First-principles data

DFT (r2SCAN) predicts that Sn on Zr's site in ZrO2 (Pca21) (remark: this charge state isn't settled) has a d$_{NN}$(Sn–O) at q = +2 of 1.98 Å, a displacement of Sn from the lattice site in charge state +2 of 0.32 Å, a d$_{NN}$(Sn–O) at q = +1 of 2.06 Å and a displacement of Sn from the lattice site in charge state +1 of 0.14 Å.